DFT results

## MoS2 monolayer with 1.4 added H atoms/nm², recoil ejection of SH from the surface, single 3.371 eV recoil event, entire SH fragment knocked perpendicularly away from the surface, initially held by 3 S–Mo bonds with its S atom 1.06 Å lower than the highest atom, lateral cell area 1.40 nm², 0 K
r2SCAN molecular dynamics results
greatest atomic displacement in the substrate at the instant the recoiling SH escapes: 0.87 angstrom